Computed values

transition-state theory on PBEsol gives one Ni adatom at the triangular-microfaceted B step of the Hf(0001) surface (remark: the same calculation in r2SCAN+rVV10 missed its lab check on barriers) a hopping rate per path along the step edge, at its foot, at 25 °C of 2.9e+10 s⁻¹ and a hopping rate per path along the step edge, at its foot, at 100 °C of 6.8e+10 s⁻¹.
transition-state theory on PBEsol predicts that Ru/Pd(100), single adatom at a close-packed step (remark: the same calculation in r2SCAN+rVV10 missed its lab check on barriers; the adatom is metastable, as it's lower once it enters or rearranges the surface) has a hopping rate per path along the step edge, at its foot, at 25 °C of 0.19 s⁻¹, a hopping rate per path along the step edge, at its foot, at 100 °C of 94 s⁻¹, a hopping rate per path along the step edge, at its foot, at 250 °C of 110000 s⁻¹ and a hopping rate per path along the step edge, at its foot, at 400 °C of 5.4e+06 s⁻¹.
transition-state theory on r2SCAN+rVV10 with PBEsol's prefactor gives a lone Zr adatom at a B-type step edge on the Zr(0001) surface (remark: this method missed its lab check on barriers; the slab's magnetism may be an artefact) a hopping rate per path along the step edge, at its foot, at 25 °C of 7.8e+07 s⁻¹, a hopping rate per path along the step edge, at its foot, at 100 °C of 6e+08 s⁻¹, a hopping rate per path along the step edge, at its foot, at 250 °C of 6.1e+09 s⁻¹ and a hopping rate per path along the step edge, at its foot, at 400 °C of 2.2e+10 s⁻¹.
transition-state theory on r2SCAN+rVV10 gives Zr/Ir(100), single adatom at a close-packed step (remark: this method missed its lab check on barriers) a hopping rate per path along the step edge, at its foot, at 25 °C of 14 s⁻¹, a hopping rate per path along the step edge, at its foot, at 100 °C of 2700 s⁻¹, a hopping rate per path along the step edge, at its foot, at 250 °C of 1.1e+06 s⁻¹ and a hopping rate per path along the step edge, at its foot, at 400 °C of 3.2e+07 s⁻¹.
transition-state theory on r2SCAN+rVV10 predicts that a single Mg adatom at an A step (with a square microfacet) of Cu(111) (remark: this method missed its lab check on barriers; only a scale, as the barrier is under 3 kT) has a hopping rate per path along the step edge, at its foot, at 400 °C of 2.4e+11 s⁻¹.
transition-state theory on RPBE with r2SCAN+rVV10's prefactor gives one Pt adatom at the triangular-microfaceted B step of the Mg(0001) surface (remark: the same calculation in r2SCAN+rVV10 missed its lab check on barriers; the adatom is metastable, as it's lower once it enters or rearranges the surface) a hopping rate per path along the step edge, at its foot, at 25 °C of 140000 s⁻¹, a hopping rate per path along the step edge, at its foot, at 100 °C of 3.8e+06 s⁻¹, a hopping rate per path along the step edge, at its foot, at 250 °C of 1.6e+08 s⁻¹ and a hopping rate per path along the step edge, at its foot, at 400 °C of 1.3e+09 s⁻¹.
transition-state theory on RPBE with r2SCAN+rVV10's prefactor gives Ni/Pt(100), single adatom at a close-packed step (remark: the same calculation in r2SCAN+rVV10 missed its lab check on barriers) a hopping rate per path along the step edge, at its foot, at 25 °C of 150 s⁻¹, a hopping rate per path along the step edge, at its foot, at 100 °C of 20000 s⁻¹, a hopping rate per path along the step edge, at its foot, at 250 °C of 5.1e+06 s⁻¹ and a hopping rate per path along the step edge, at its foot, at 400 °C of 1.1e+08 s⁻¹.
transition-state theory on r2SCAN+rVV10 gives Fe/Au(100), single adatom at a close-packed step (remark: this method missed its lab check on barriers) a hopping rate per path along the step edge, at its foot, at 25 °C of 3700 s⁻¹, a hopping rate per path along the step edge, at its foot, at 100 °C of 240000 s⁻¹, a hopping rate per path along the step edge, at its foot, at 250 °C of 2.9e+07 s⁻¹ and a hopping rate per path along the step edge, at its foot, at 400 °C of 4.1e+08 s⁻¹.
transition-state theory on r2SCAN+rVV10 with PBEsol's prefactor predicts that W/Rh(100), single adatom at a close-packed step (remark: this method missed its lab check on barriers; the adatom is metastable, as it's lower once it enters or rearranges the surface; the program warned about an electronic state; the slab's magnetism may be an artefact) has a hopping rate per path along the step edge, at its foot, at 25 °C of 4.5e-06 s⁻¹, a hopping rate per path along the step edge, at its foot, at 100 °C of 0.018 s⁻¹, a hopping rate per path along the step edge, at its foot, at 250 °C of 230 s⁻¹ and a hopping rate per path along the step edge, at its foot, at 400 °C of 43000 s⁻¹.
transition-state theory on PBEsol predicts that a single Ag adatom at an A step (with a square microfacet) of Ru(0001) (remark: the same calculation in r2SCAN+rVV10 missed its lab check on barriers) has a hopping rate per path along the step edge, at its foot, at 25 °C of 9.5e+06 s⁻¹, a hopping rate per path along the step edge, at its foot, at 100 °C of 1.2e+08 s⁻¹, a hopping rate per path along the step edge, at its foot, at 250 °C of 2.2e+09 s⁻¹ and a hopping rate per path along the step edge, at its foot, at 400 °C of 1.1e+10 s⁻¹.